When hexagonal YLaBr3Cl3 (P-6) is calculated with HSE06@PBE, the calculated bandgap energy is 5.68 eV. When rock-salt zinc oxide (Fm-3m) (uniaxial [110] strain of +2%) is calculated with r2SCAN, the energy difference ΔE with respect to the unstrained lattice is 2.039 meV per atom and the tension-positive uniaxial stress is 3.807 GPa.